Calculated properties

Formula & Space group & Method & Mean distance from the Eu site to its 6 nearest neighbours [Å] \\
\hline
EuYbMg4Bi4 & C2/m & PBEsol & 3.292 \\